Simulation summary

Compound & Space group & System & Functional & Formation energy E$_{f}$ [eV] \\
\hline
Cu$_{7}$Ni$_{2}$ & No. 189 & V$_\text{Cu}^{×}$ (11-fold site), Ni-rich case, periodic cell with 27 atoms & DFT-PBEsol & 1.00 \\